PdIn2 in I4/mcm, neutral N interstitial, 24-atom cell, In-rich by r2SCAN => defect formation energy 1.25 eV
ordered In$_{0.25}$Al$_{0.75}$Sb in #121, neutral V$_{\mathrm{Al}}$ defect (site 1 of 2), 32-atom cell, μ$_i$ = μ$_i$(pure element) by PBEsol => defect formation energy 2.38 eV
Sr3HfGe2O9 in P-3m1, P substituting for O (next to 1 Ge and 1 Hf), 1 in 27 by HSE06 => substitution energy 7.81 eV
γ-CuMoO4 in P-1 by SOGGA (remark: doubtful: it includes the strain energy of another functional's geometry) => formation enthalpy -1.47 eV atom⁻¹
Ir₂TbGe₂ in P4/nmm by HSE06 => calculated bandgap energy 0.00 eV
W8Ru6CoNi in Cmmm by SevenNet-l3i5 (machine-learned potential) => K$_0$ 273 GPa
SnS2 in Fd-3m, Ge substituting for Sn, 1 in 16 by mBJ => calculated largest spacing between adjacent energy levels near the Fermi level 2.030 eV, calculated E$_{LUMO}$ − E$_{HOMO}$ 2.030 eV; vs lab value: undoped SnS2 (P-3m1): band gap = 2.31 eV
A15 Nb$_3$Au, Sb$_{\mathrm{Nb}}$ defect, Sb doping level: 4.17% by TM => near-Fermi-level density of states (DOS, window half-width ≈ 0.4 eV) 1.081 states/eV per atom
Ge$_2$SbS$_3$ in #11 by rVV10 => calculated bandgap energy 0.00 eV
BaSn2Ge2 in I4/mmm, Ca substituting for Ba, 1 in 5 by HSE03 => near-Fermi-level density of states (DOS, window half-width ≈ 0.4 eV) 0.357 states/eV per atom
Au$_2$CuSn in #160, Zn$_{\mathrm{Au}}$ defect (11-fold site), Zn doping level: 6.25% by HISS => near-Fermi-level density of states (DOS, window half-width ≈ 0.4 eV) 0.236 states/eV per atom
Sb$_6$S$_4$Te$_5$ in #8, nanosheet, N = 2 layers by r²SCAN+rVV10+SOC => electron effective mass m* 0.20 mₑ
NbFeRh6 in P4/mmm by r2SCAN => near-Fermi-level density of states (DOS, window half-width ≈ 0.4 eV) 0.747 states/eV per atom, spin polarization ratio near the Fermi energy 5.62 %, maximum spin magnetic moment on a single atom 3.449 μ_B
Hf$_4$ZnGeC$_2$ in #187 by r²SCAN+D3(BJ) => near-Fermi-level density of states (DOS, window half-width ≈ 0.4 eV) 0.375 states/eV per atom
TlMnVCl6 in P312, neutral Cl vacancy, 27-atom cell, from the pure elements by LDA (remark: doubtful: it includes the strain energy of another functional's geometry) => defect formation energy 3.06 eV
RuS in #129 by optB88-vdW (remark: doubtful: it includes the strain energy of another functional's geometry) => formation enthalpy -0.37 eV atom⁻¹
Ni$_4$ZnAl in #12 by PBEsol => wavenumber of the lowest-lying optical phonon at the Brillouin zone centre (negative if imaginary) 101.2 cm-1
Ba$_2$VPO$_7$ in #8, neutral v$_{\mathrm{O}}$ defect (site 1 of 5), 33-atom cell, μ$_i$ = μ$_i$(pure element) by r²SCAN+rVV10 => defect formation energy 5.22 eV
V$_3$SiGe$_5$ in #5 by PET-MAD-S 1.6 (machine-learned potential) => K$_0$ 145 GPa
Zr2Ti3Ge4 in P21/c by HSEsol => near-Fermi-level density of states (DOS, window half-width ≈ 0.4 eV) 0.470 states/eV per atom
NaAgF$_2$ in #166, Hg$_{\mathrm{Na}}$ defect, 1 out of 7 by LDA (remark: doubtful) => total magnetic moment per cell 0.000 μ_B, maximum spin magnetic moment on a single atom 0.000 μ_B
V$_4$CrFe$_3$ in #123, neutral Cr$_{\mathrm{V}}$ defect (8-fold site), calculated in a cell of 32 atoms by r2SCAN (remark: doubtful) => mean outward displacement of first-shell atoms from the defect site 0.035 Å, largest displacement of a host atom 0.065 Å
CaMnAsH (100) surface in #129, 7.6 Å thick film by PBEsol => near-Fermi-level density of states (DOS, window half-width ≈ 0.2 eV) 0.561 states/eV per atom, spin polarization ratio near the Fermi energy -34.85 %, maximum spin magnetic moment on a single atom 2.821 μ_B
In$_2$TeS$_4$ in #87, neutral V$_{\mathrm{In}}$ defect, calculated in a cell of 28 atoms by r2SCAN => mean outward displacement of first-shell atoms from the defect site 0.178 Å, largest displacement of a host atom 0.325 Å